First-principles data

Crystal; Symmetry; System; Method; Remark; Result
CsPbTlCl6; P312, no. 149; (11-20) surface plane, 3.6-Å-thick slab; DFT-r2SCAN; -; "mean distance to the nearest neighbour 2.604 Å; distance between the film's outermost nuclei 3.393 Å; shortest distance between two atoms 2.435 Å"
Ag2HgSnS2Se2; C2, no. 5; substitutional Au on the Ag site, 25% Au doping; DFT-HSE06; -; "lattice constant a 13.54 Å; lattice constant b 5.765 Å; lattice constant c 6.007 Å; mean distance from the doped site to its 4 nearest neighbours 2.770 Å; change in volume per atom -0.371 %"
CaMg6Cu6; C2/m, no. 12; neutral Mg-site vacancy (site 3 of 3), 26-atom simulation cell, with respect to the elemental phases; DFT-HSE06; doubtful: it includes the strain energy of another functional's geometry; defect formation energy 0.86 eV
LaY2In; I-4m2; (100) surface, 9.5 Å film; DFT-HSE06; -; density of states within about 0.2 eV of the Fermi level 1.064 states/eV per atom
BaCuSn; P4/nmm, no. 129; -; DFT-PBEsol; -; calculated band gap 0.00 eV
ScZr2Rh4Zn; R-3m; Li substituting for Zn, 1 in 4; DFT-r2SCAN; -; "lattice constant a 4.510 Å; lattice constant c 22.15 Å; mean distance from the doped site to its 14 nearest neighbours 2.931 Å; change in volume per atom -0.114 %"
Ta2Nb; I4/mmm, no. 139; -; DFT-HSE06; -; calculated band gap 0.00 eV
TiCoSi; P-62m, no. 189; substitutional Cd on the Si site (next to 3 Co and 6 Ti), 1 out of 9; DFT-r2SCAN; doubtful: the average over energy may be far from the value at the Fermi level itself, and can even change the other way; density of states within about 0.4 eV of the Fermi level 0.646 states/eV per atom
Ta3B4; Immm, no. 71; substitutional Br on the B site (3-fold site), 1 out of 20; DFT-HSE06; -; density of states within about 0.4 eV of the Fermi level 0.294 states/eV per atom
Sc4CN; C2/m, no. 12; (010) surface plane, 4.9-Å-thick slab; DFT-HSE06; -; work function 3.14 eV
Fe2Ni3Al3; Amm2, no. 38; -; DFT (LDA); -; "density of states within about 0.4 eV of the Fermi level 0.747 states/eV per atom; spin polarisation near the Fermi level -19.91 %; largest spin moment on one atom 2.264 μB"
Zr2Sn; I4/mcm, no. 140; -; PET-OMat-S (machine-learned potential); -; energy of formation -0.44 eV per atom
La6BiSe5; C2/m, no. 12; (010) surface plane, 19.5-Å-thick slab; DFT-PBEsol; -; surface energy 0.97 J/m²
RaGa2SiSe6; P1, no. 1; neutral Se-site vacancy (site 2 of 6), 30-atom simulation cell, with respect to the elemental phases; TM; doubtful: it includes the strain energy of another functional's geometry; defect formation energy 2.47 eV
MgRh2; -; film, in (10-10) orientation,, around 13 angstroms thick, outermost magnesium swapped out for cadmium; DFT-HSE06; -; density of states within about 0.2 eV of the Fermi level 0.492 states/eV per atom
Cr4BiSe8; R-3m; -; DFT-HSE06; -; largest spin moment on one atom 3.191 μB
Ta10W; C2/m, no. 12; (001) surface plane, 12.3-Å-thick slab; HSE03; -; calculated band gap 0.00 eV
Rb2CrCl4; I4/mmm, no. 139; (001) surface plane, 7.9-Å-thick slab; PBEsol+U; -; "density of states within about 0.2 eV of the Fermi level 0.056 states/eV per atom; spin polarisation near the Fermi level 100 %; largest spin moment on one atom 3.848 μB"
SrBeSbH; P3m1, no. 156; neutral Sr-site vacancy, 72-atom simulation cell, with respect to the elemental phases; DFT-r2SCAN; doubtful; defect formation energy 5.11 eV
Ga4BP4Sb; -; film, in (11-20) orientation,, film thickness ~8 Å, plane indexed on the ordered lattice, N replacing the outermost P atoms; DFT-PBEsol; -; "mean distance to the nearest neighbour 2.030 Å; height between the outermost atoms 6.956 Å; distance from a replaced site to the nearest atom of the rest of the film 1.865 Å"
NaMg2InSe4; I-42m, no. 121; (100) surface plane, 6.2-Å-thick slab; BEEF-vdW; -; calculated smallest direct gap 1.311 eV
MnCo3Al4; P4/mmm, no. 123; (110) surface plane, 4.0-Å-thick slab; HSEsol; -; net moment 1.02 μB per atom
LaAgIn5; P4/mmm, no. 123; neutral In self-interstitial, 28 atoms per supercell; DFT-r2SCAN; -; largest shift of a host atom 0.232 Å
Fe2AlSi; P4/mmm, no. 123; substitutional Cu on the Fe site, 1 out of 16; DFT-r2SCAN; -; substitution energy -0.04 eV
NaBeP; P-6m2, no. 187; -; MACE-MPA-0 (machine-learned potential); -; energy of formation -0.47 eV per atom
RbCo3O6; -; film, in (010) orientation,, film thickness ~13 Å, plane indexed on the ordered lattice, Rh replacing the outermost Co atoms; N12; -; net moment 0.20 μB per atom
VTaO4; P21/c, no. 14; (010) surface plane, 4.7-Å-thick slab; DFT-r2SCAN; -; largest spin moment on one atom 1.591 μB
Bi2O2Se; I4/mmm, no. 139; substitutional Gd on the Bi site, 1 out of 10; DFT-PBEsol; -; "lattice constant a 3.868 Å; lattice constant c 12.13 Å; mean distance from the doped site to its 4 nearest neighbours 2.295 Å; change in volume per atom -0.451 %"
W7Ag; Cmmm, no. 65; -; HISS; -; calculated band gap 0.00 eV
ZnV2O6; Amm2, no. 38; neutral He interstitial defect, 36-atom simulation cell, with respect to the elemental phases; TPSS; doubtful: it includes the strain energy of another functional's geometry; defect formation energy 0.16 eV
tetragonal FeSi2; -; substitutional Zr on the Fe site, 1 out of 8; MACE-MPA-0 (machine-learned potential); -; substitution energy 2.32 eV
ε-Co3N; -; substitutional Sb on the Co site, 1 out of 18; MACE-MPA-0 (machine-learned potential); -; substitution energy 1.56 eV